Calculations on La2Co2PbSi (P4mm) (on the lattice of La2Co2GeSi) with PBEsol+SOC yield a density of states N(E) averaged over approximately EF ± 0.2 eV of 0.622 states/eV per atom, a max. atomic spin moment ms of 0.420 μ_B and a largest single-atom μ_orb (magnitude) of 0.030 μ_B.